Computed values

## orthorhombic Ge2Nb in Pnma, orthorhombic
r2SCAN results
density: 7.75 g/cm3
cohesive energy: 4.98 eV atom⁻¹
density of states at the Fermi energy: 0.509 per eV per atom
measured: Ge2Nb (CrSi2 type, P6222): density 8.295 g/cm³ (X-ray density)

## monoclinic Cu2Hf6Li2Os5Sb6 in C2, monoclinic, (21-1) surface plane
r2SCAN results
remark: may be polar
surface energy: 1.56 J m⁻²

## rhombohedral Na3O12Ru4 in R-3, rhombohedral
r2SCAN results
B0: 73 GPa

## hexagonal Ag3Hg2Lu in P-62m, hexagonal
r2SCAN results
V/N: 20.0 A^3/atom

## monoclinic Cs2PtTe2 in C2/m, monoclinic
HSE06 results
computed Eg: 1.82 eV

## MnRu3Ga4 in Im-3m
r2SCAN results
density: 9.70 g/cm3
signed distance to the hull of all other phases (positive above): 51 meV per atom
density of states at the Fermi energy: 0.30 per eV per atom

## tetragonal Ge2HfSi in I-42d, tetragonal
HSE06 results
formation energy: 0.12 eV atom⁻¹

## trigonal Au6B2Pt9 in P31m, trigonal, (0001) surface plane, slab: large
learned potential, on a structure that it relaxed and DFT didn't results
E_ads(C) from an ML potential on its own relaxed geometry without DFT relaxation: 4.81 eV
adsorption energy of CH3 predicted by a machine-learned interatomic potential on its own optimized structure, with no DFT optimization: 0.99 eV
E_ads(C) − E_ads(CH3) (ML potential energies and geometry, not DFT-relaxed): 3.82 eV

## monoclinic F8Mo9O23 in Pc, monoclinic
r2SCAN+U+rVV10 results
V/N: 13.2 A^3/atom

## monoclinic AlInLiN4Sb in Pc, monoclinic
r2SCAN+rVV10 results
magnetization M: 0.00 μ_B/atom

## triclinic AsO11SeUV in P-1, triclinic
r2SCAN+D4 results
V/N: 16.1 A^3/atom

## monoclinic NO6Ta3 in Cc, monoclinic
r2SCAN+rVV10 results
B0: 183 GPa